DFT results

CdHgTe2 (P3m1) was studied in Stillinger-Weber (force field) (remark: without LO-TO splitting), where its top zone-centre optical mode equals 198 cm⁻¹.
CoNiSi4 (P4/mmm) (at 1.5 GPa) was studied in CHGNet 0.3.0 (machine-learned potential) (remark: without LO-TO splitting), where its top zone-centre optical mode equals 290 cm⁻¹.
NiAs-type SnIr was studied in CHGNet 0.3.0 (machine-learned potential) (remark: without LO-TO splitting), where its top zone-centre optical mode equals 128 cm⁻¹.
Within PET-MAD-S 1.6 (machine-learned potential), TiCdCu2S4 (I-42m, no. 121) (-2.25% biaxial strain in the (110) plane, other dimensions held) (remark: without LO-TO splitting) is found to have a top zone-centre optical mode of 423 cm⁻¹.